Simulation summary

Formula & Space group & Method & Net magnetic moment [μB per atom] \\
\hline
KFeBP2O8(OH) & P21/c & r2SCAN+U & 0.00 \\
Ti6Al7 & R-3m & DFT (r2SCAN) & 0.00 \\
YCo2Zn9 & I41/amd & DFT (r2SCAN) & 0.00 \\
LiMn(PO4)(OH) & P-1 & r2SCAN+U & 0.00 \\
TlMnSe2 & R-3m & DFT (r2SCAN) & 1.01 \\
Tl2NiMn2O6 & R-3 & r2SCAN+U+rVV10 & 0.36 \\
NbCr2Pt8 & Immm & DFT (r2SCAN) & 0.00 \\
BaNi & Cmcm & DFT (r2SCAN) & 0.00 \\